HISS predicts that an O vacancy with added N near the interface of SiO₂ on Si₀.₇₅Ge₀.₂₅(001) strained to Si (0.3 Å from interface 1 on the Si₀.₇₅Ge₀.₂₅ side) (remark: one site in one model; the defect moves or rebonds away from this site; the same calculation in HSE06 missed its lab check) has a transition level above valence band of Si0.75Ge0.25 (+1/-1) of 0.33 eV. DFT-r2SCAN predicts that S on Si's site near the interface of pseudomorphic Si0.75Ge0.25 on Si(001) (3.4 Å into the Si from interface 1) (remark: one site in one model; one charge is only metastable; the same calculation in HSE06 missed its lab check) has a transition level above valence band of Si0.75Ge0.25 (+2/+1) of -0.02 eV. TASK predicts that an interstitial Ge defect in the near-interface region of a HfO₂/SiO₂/Si₀.₇₅Ge₀.₂₅(001) stack with the Si₀.₇₅Ge₀.₂₅ strained to match Si (1.4 Å into the amorphous SiO2 from interface 4, the lower (001) face of Si0.75Ge0.25 against SiO2, bonded to 3 O at charge +2, bonded to 1 H + 1 O + 2 Si at charge 0) (remark: one site in one model; one charge is only metastable; its depth differs with its charge; the same calculation in HSE06 missed its lab check) has a transition level above valence band of Si0.75Ge0.25 (+2/+1) of -0.33 eV.